compound, symmetry, theory, d_NN(H–O) [Å], d_NN(C–H) [Å], minimum C–C interatomic distance [Å]
C13H22O2, "Cc, monoclinic", r2SCAN+rVV10, 0.99, 1.09, 1.34